DFT results

We ran r²SCAN+rVV10 on the perovskite polymorph of CaTiO₃ ((001) film clamped to the lattice of SrRuO3, space group Pmn21) (remark: not checked against measurements) and found that its effective coordination number of Ti is 5.4, its maximum displacement of titanium atoms from their ideal sites is 0.17 angstrom and its maximum displacement of oxygen atoms from their ideal sites is 0.45 angstrom.
When an O atom (bonded to 3 In and 1 Zn; 2.65 Å from the defect) at an O vacancy holding one H (charge +1; as H on metal; the missing O was bonded to 3 In and 1 Ga; nearest metals In at 2.1 Å, In at 2.2 Å, Ga at 2.3 Å, In at 2.3 Å and Ga at 3.3 Å) in InGaZnO₄ with an amorphous structure is calculated with r2SCAN meta-GGA (remark: not checked against measurements; a learned potential made the glass; without the cell's charged background, about 0.2 eV higher per unit of positive charge; with the core hole its sign may differ), the O 1s XPS binding energy shift (initial-state approximation) referenced to the mean of all O sites in the defect-free film is -0.25 eV and the initial-state O 1s core-level binding energy shift relative to the same atom in the defect-free structure is 0.26 eV.
When the reaction O-H* + Ru(dmbd)(CO)3 → O-Ru(CO)3(dmbd·H)* (Ru(dmbd)(CO)3 = tricarbonyl(2,3-dimethylbutadiene)ruthenium) on amorphous HfO2 with 6.7 OH per nm² (1.19 nm² cell, gas at 10 Pa) is calculated with transition-state theory on r²SCAN+rVV10 (remark: this method missed its lab check on sticking probabilities; a lower path may exist; one patch of a glass that a learned potential made; with estimated vibrations), the log10 of the prefactor of the reaction from the adsorbed state in s⁻¹ at 250 °C is 13.2 and the log10 of the rate constant from the adsorbed state in s⁻¹ at 250 °C is -3.6.
We ran rev-vdW-DF2 on MoO2I adsorbed on Si-terminated Mo3Si(110) and found that its ΔZPVE on adsorption is 0.04 eV, its net QTAIM charge on the adsorbate is -1.90 e, its adsorbate-induced work function change, one adsorbate per 1.35 nm² is 0.23 eV and its upper end of the adsorbate's harmonic vibrational spectrum is 638 cm⁻¹.
We ran RPBE//rev-vdW-DF2 on SiCl adlayer on the Si-terminated CoSi₂ (111) facet (supercell area of 1.12 nm²) (remark: not checked against measurements) and found that its mean energy of formation per adspecies at a surface density of 0.9 nm⁻², relative to SiH₄(g), HCl(g) and H₂(g) is -1.19 eV, its mean energy of formation per adspecies at a surface density of 5.4 nm⁻², relative to SiH₄(g), HCl(g) and H₂(g) is -1.11 eV, its mean energy of formation per adspecies at a surface density of 8.1 nm⁻², relative to SiH₄(g), HCl(g) and H₂(g) is -1.01 eV and its mean energy of formation per adspecies at a surface density of 9.9 nm⁻², relative to SiH₄(g), HCl(g) and H₂(g) is -0.46 eV.
We ran PBE0-D3(BJ)//ωB97X-D3(BJ) on the gas-phase dissociative electron attachment e⁻ + SnMe3(dmae) → SnMe3⁻ + dmae (dmae: 2-dimethylaminoethoxo) (remark: not checked against measurements) and found that its thermodynamic threshold energy at 0 K is 1.86 eV.
When the gas-phase dissociation WF4Cl2⁻ → WF4Cl + Cl⁻ is calculated with ωB97M-V//ωB97X-D3(BJ) (remark: not checked against measurements), the dissociation energy (T = 0 K) is 3.02 eV.
When the reaction Mo(acac)* + H* → Mo* + Hacac* on Mo(321) (Hacac: acetylacetone (enol), acac: acetylacetonate) is calculated with harmonic transition-state theory on RPBE//rev-vdW-DF2 (remark: a much lower path may exist; only an estimate, as no saddle converged), the log10 k_fwd (s⁻¹ per site, unit coverages) at 200 °C is -6.4, the log10 k_fwd (s⁻¹ per site, unit coverages) at 300 °C is -2.7, the log10 k_fwd (s⁻¹ per site, unit coverages) at 400 °C is -0.2 and the log10 of the reverse rate coefficient in s⁻¹ per surface site at 300 °C, for unit coverages of the reacting species is 5.1.
We ran HSE06 ΔSCF on r²SCAN geometries on a pair made of oxygen-site carbon and silicon-site germanium in alpha-quartz SiO₂ [P3₂21, #154] (charge -2, atom: Ge with 3 O at 1.78 to 1.80 Å and 1 C at 1.81 Å, part of the defect) (remark: such values missed their lab check) and found that its Ge 2p core-level shift with respect to Ge_Si in the 0 charge state is -2.85 eV.
We ran r2SCAN meta-GGA on an In atom (bonded to 6 O; 3.85 Å from the defect) at interstitial H (charge -1; as H on metal; nearest metals In at 1.9 Å, In at 1.9 Å, In at 2.5 Å, In at 2.8 Å and Zn at 3.3 Å) in amorphous InGaZnO_x (In/Ga/Zn molar ratio 5/1/3) (remark: such values missed their lab check, which had only other elements; a learned potential made the glass; usually not the lowest form at this charge) and found that its ¹¹⁵In quadrupolar coupling constant C_Q is -164 MHz and its electric-field-gradient (EFG) asymmetry η is 0.84.
We ran RPBE on interstitial N at the asymmetric 70° grain boundary (10 -6 -4 1)/(8 -6 -2 -9) in hcp Ru (site ranked 3 of 130 from the most stable by a learned potential, 0.99 solute atoms per nm²) (remark: not checked against measurements) and found that its E_seg relative to the most stable site in bulk Ru (negative if bound) is -1.87 eV.
When the reaction H* + H* → H2(g) (recombinative desorption) at two neighbouring atoms of a step's edge (Si-H and Ge-H) on H-covered Si(001)-2×1 with unrebonded SB steps (4.73 nm² cell) is calculated with r²SCAN+rVV10 (remark: not checked against measurements; a state with two lone dangling bonds may have a lower, spin-polarized form; its electronic state is in doubt), the energy change of reaction, final state = separated products is 2.01 eV.
When a pair made of an interstitial carbon atom and an interstitial carbon atom in diamond cubic Si [Fd3̄m, #227] (charge -1, spin 1/2, about Cs symmetry, nucleus: Si with 4 Si at 2.32 to 2.36 Å, 3.43 Å from the atom with the most spin, mean of 2 alike) is calculated with PBEsol on HSE06 geometries (remark: the isotropic part lacks core polarization), the ²⁹Si isotropic hyperfine coupling constant is -44.6 MHz and the b(²⁹Si) (A∥ = a + 2b) is -5.63 MHz.
When AlN (wurtzite), Ca content 16.7% and Si content 16.7% of cation sites (no applied stress, one SQS realization with cell contents Al₃₂Ca₈Si₈N₄₈, uniformly poled (one domain)) is calculated with r²SCAN+rVV10, the clamped-ion C33 is 429 GPa.
We ran PBE0-D3(BJ) on the gas-phase reaction Ta(NMe2) → Ta + NMe2 (remark: not checked against measurements; spin-orbit coupling is treated only roughly) and found that its enthalpy of bond dissociation at 298 K is 308.0 kJ mol⁻¹ and its ΔS_rxn at 298 K and 1 bar is 131 J/(mol K).
We ran r²SCAN ΔSCF on r²SCAN+rVV10 geometries on an O atom (in C2CoNO3; bonded to C; one of 2 alike) of reacted Co(CO)3(NO) (split into C2CoNO3 (on Rh) and CO (on Rh)) on bare Rh(111) slab (coverage 1.01 × 10¹⁴ cm⁻²) (remark: its lab check passed, but had no case like this; other products may be lower) and found that its Fermi-referenced O 1s XPS binding energy calibrated to a single measured peak is 531.12 eV.
When carbon-site cadmium in 3C-SiC [F4̄3m, #216] (defect charge +1, spin moment 3 μB, concentration 1·10²⁰ cm⁻³, neglecting scattering by free electrons and holes) is calculated with HSE06 (partly with r²SCAN force constants) + T-matrix and Boltzmann transport (remark: the same calculation in r2SCAN missed its lab check on dopants that give free carriers; the defect's scattering is probably a little low; leaves out scattering by the defect's spin or reorientation; from a small supercell, whose images affect the defect strongly), the mode-averaged phonon-defect scattering rate at ν = 2 THz is 6.4 ns⁻¹, the mode-averaged phonon-defect scattering rate at ν = 3 THz is 160 ns⁻¹, the mode-averaged phonon-defect scattering rate at ν = 4 THz is 22 ns⁻¹, the mode-averaged phonon-defect scattering rate at ν = 6 THz is 44 ns⁻¹, the mode-averaged phonon-defect scattering rate at ν = 8 THz is 150 ns⁻¹ and the mode-averaged phonon-defect scattering rate at ν = 12 THz is 150 ns⁻¹.
We ran r²SCAN + harmonic transition-state theory on a Si dangling bond backed by two O and one Si near the SiO₂/Si(110) interface (1.4 Å into the amorphous SiO2 from interface 1, total charge 0, reaction: Si-H + H2O → Si-OH + H2) (remark: one path at one site in one model; the products have a lower arrangement; only H's modes are counted; no tunnelling; not checked against measurements) and found that its kr,H/kr,D at 125 °C is 1.9 and its kr,H/kr,D at 400 °C is 1.9.
When HfCo₂Si₂ [I4/mmm, #139] is calculated with HSE06 hybrid DFT (remark: not checked against measurements; this method has a lower state, which isn't used), the ballistic conductance per unit area across the (001) plane is 0.710 ×10¹⁵ S/m², the ballistic conductance per unit area across the (100) plane is 0.466 ×10¹⁵ S/m², the ballistic conductance per unit area across the (110) plane is 0.439 ×10¹⁵ S/m², the ballistic conductance per unit area across the (101) plane is 0.498 ×10¹⁵ S/m², the ballistic conductance per unit area across the (111) plane is 0.473 ×10¹⁵ S/m² and the average Sharvin conductance per unit area over all plane orientations is 0.549 ×10¹⁵ S/m².
We ran DFT (PBEsol) on purple plague (AuAl2) [Fm-3m] (r2SCAN structure) and found that its vF (Fermi-surface average) is 12.0 ×10⁵ m/s.
We ran r²SCAN+rVV10 on the (11-20) surface of wurtzite (P63mc) AlN (bare, lowest termination found) (remark: not checked against measurements) and found that its surface energy is 2.74 J/m².
When the reaction O-H* + MoO2Cl2 → O-MoO2Cl* + HCl at a full inhibitor layer of acetylacetone (enol) (bound by Hacac + OH* → C5H7O2* + H2O; 2.0 per nm²), less one molecule per cell, on amorphous TiO2 with 4.1 OH per nm² (1.46 nm² cell, gas at 10 Pa) is calculated with transition-state theory on rev-vdW-DF2//r²SCAN+rVV10 (remark: not checked against measurements; from a constrained structure, not a true saddle; one patch of a glass that a learned potential made; with estimated vibrations), the Arrhenius activation energy of the surface reaction starting from the adsorbed state at 400 °C is 0.67 eV, the log10 of the rate constant from the adsorbed state in s⁻¹ at 400 °C is 7.5 and the log10 of the fraction of impinging molecules that react at 400 °C is -3.1.
When the CsCl-type NiAl(110) / about 10 Å of melt-quenched TaN / CsCl-type NiAl(110) junction (the lowest in energy of 3 small samples, listed from the bottom up, close-packed rows parallel) is calculated with PBEsol + Landauer transport (remark: the same calculation in r2SCAN missed its lab check on sharp joins of pure metals; a learned potential made the glass), the RA product is 3.42 fΩ m², the average reflection probability R is 78.2 % and the ballistic Landauer conductance per unit area is 0.2284 ×10¹⁵ S/m².
When gallium-site zirconium in monoclinic Ga₂O₃ (q = +1 defects on Ga(oct) sites at 1E20/cm³, excl. free-carrier scattering) is calculated with r²SCAN + T-matrix and Boltzmann transport (remark: this method missed its lab check on dopants that give free carriers), the mean inverse phonon lifetime at 1.5 THz from the defect mass difference alone is 0.044 ns⁻¹, the mean inverse phonon lifetime at 2 THz from the defect mass difference alone is 0.18 ns⁻¹, the mean inverse phonon lifetime at 3 THz from the defect mass difference alone is 1.2 ns⁻¹, the mean inverse phonon lifetime at 4 THz from the defect mass difference alone is 7.2 ns⁻¹ and the mean inverse phonon lifetime at 6 THz from the defect mass difference alone is 5.4 ns⁻¹.
When an O atom (bonded to 1 H at 0.98 Å and 3 In at 2.11 to 2.34 Å; bonded to the added H; 2.3 Å into the amorphous In2O3 from the interface) at an O vacancy with added NH (charge +4; 1.3 Å into the amorphous In2O3 from the interface) in a stack of all-amorphous HfO₂-on-In₂O₃ stack is calculated with PBEsol ΔSCF on HSE06 geometries (remark: atoms' shifts narrowly missed their lab check; one small model of the interface; includes a wider rearrangement of the stack; atoms move off their sites; the passivant doesn't stay bonded at the defect), the defect-induced shift in the O 1s binding energy of the same atom is 2.01 eV, the O 1s ΔBE, initial-state part (with defect minus without, same atom) is 1.28 eV and the contribution of final-state screening to the oxygen 1s XPS shift compared with the same atom without the defect is 0.73 eV.
We ran ωB97M-V//ωB97X-D3(BJ) on the gas-phase DI channel e⁻ + Mo(O)HCl → 2e⁻ + Mo(O)H⁺ + Cl (remark: not checked against measurements) and found that its thermodynamic threshold energy at 0 K is 12.54 eV.
When the gas-phase reaction Ni(PMe3)2 → Ni(PMe3) + PMe3 is calculated with ωB97M(2)//PBE0-D3(BJ) (remark: this method missed its lab check; a ground state's spin is unsure), the enthalpy of bond dissociation at 298 K is 222.6 kJ mol⁻¹.
When gaseous RuMeF2 (name: difluoro(methyl)ruthenium) is calculated with binary-encounter-Bethe (BEB) theory on Hartree-Fock orbitals with an ωB97M-V threshold (remark: not checked against measurements; Hartree-Fock's electronic state may differ from DFT's), the electron-impact ionization rate constant (Maxwellian EEDF, Te = 2 eV) is 8.2e-17 m³/s, the electron-impact ionization rate constant (Maxwellian EEDF, Te = 3 eV) is 8.5e-16 m³/s, the electron-impact ionization rate constant (Maxwellian EEDF, Te = 5 eV) is 7.1e-15 m³/s and the electron-impact ionization rate constant (Maxwellian EEDF, Te = 10 eV) is 4.6e-14 m³/s.
We ran r²SCAN ΔSCF on r²SCAN+rVV10 geometries on a surface Al atom (bonded to F and 3 O; 1.6 Å below the adsorbate-free surface's top heavy atom) beside intact adsorbed AlEt3 on F-terminated amorphous Al₂O₃ (7.2 F nm⁻²) (coverage 0.90 × 10¹⁴ cm⁻²) (remark: its lab check passed, but had no case like this; one small patch, and a learned potential made the glass; the surface is metastable, as it has a lower form; partly dissociated, with a bond stretched by over 18%; its calibration, in a metal, may not carry over; a bond of the surface opens) and found that its Al 2p3/2 XPS binding energy referred to the vacuum level of the surface before adsorption and calibrated to a single measured peak is 81.11 eV.
When an O atom (bonded to 1 In, 1 Ga and 1 Zn; 1.64 Å from the defect) at interstitial H (charge +1; as a hydroxyl; nearest metals Ga at 2.4 Å, In at 2.5 Å, Zn at 2.6 Å, In at 2.6 Å and Zn at 3.0 Å) in amorphous In-Ga-Zn oxide (In:Ga:Zn = 2:1:1) is calculated with r2SCAN meta-GGA (remark: not checked against measurements; a learned potential made the glass; without the cell's charged background, about 0.2 eV higher per unit of positive charge; with the core hole its sign may differ), the O 1s XPS binding energy shift (initial-state approximation) referenced to the mean of all O sites in the defect-free film is 0.16 eV and the initial-state O 1s core-level binding energy shift relative to the same atom in the defect-free structure is 0.27 eV.
We ran r²SCAN+rVV10//rev-vdW-DF2 on Ti(NH₃)Cl* on N/Ti-terminated TiN(100) (remark: the same calculation in rev-vdW-DF2 missed its lab check) and found that its formation energy referenced to solid Ti and gas-phase HCl, NH₃ and H₂ is -2.10 eV.
We ran PBEsol on r²SCAN geometries on interstitial Rh in amorphous TaC (largest-void insertion with ionic relaxation, mean of the per-site values) (remark: the same calculation in r2SCAN missed its lab check; a learned potential made the glass; the glass settled further at some sites; other atoms move most in some hops; single hops understate the barrier to diffusion) and found that its energy barrier of the most facile single hop is 2.00 eV and its solution energy at the saddle point of the lowest-barrier hop, relative to bulk Rh is 0.65 eV.